Calculated properties

| formula | case | method | remark | activation barrier relative to the adsorbed reactant [eV] |
|---|---|---|---|---|
| Ir(acac)(CO)2* = Ir(acac)(CO)* + CO* on Zn-covered Ir(111), 15.5 Zn per nm² | 1.61 nm² cell, acac: acetylacetonate | RPBE//rev-vdW-DF2 | the reactant is unbound in this method, so this means little | 1.50 |
| H elimination from adsorbed Ru(dmbd)(CO)3, Ru(dmbd)(CO)3* → Ru(CH3C(CH)C(CH2)CH3)(CO)3* + H*, on Ru(0001) at a NH precoverage of 3.8 nm⁻² | 1.59 nm² cell, dmbd: 2,3-dimethylbutadiene | optB88-vdW//rev-vdW-DF2 | the same calculation in rev-vdW-DF2 missed its lab check on clean surfaces' barriers; a ligand is bound by another atom than usual; DFT didn't follow the whole path | 0.71 |
| reaction Rh(cod)(Cp)* → Rh(cyclo[CCH2CH2CHCHCH2CH2CH])(Cp)* + H* on Rh(211) precovered with 1.1 (Cp) per nm² | 1.78 nm² cell, cod: 1,5-cyclooctadiene | optB88-vdW//rev-vdW-DF2 | the same calculation in rev-vdW-DF2 missed its lab check on clean surfaces' barriers; an adsorbate's ring lies on the surface, and has nearly left its metal | 0.86 |
| MoO2I(a) → MoOI(a) + O(a) on the Mo(111) facet | - | r²SCAN+rVV10//rev-vdW-DF2 | the same calculation in rev-vdW-DF2 missed its lab check; a pose with a barely broken bond is lower | 0.76 |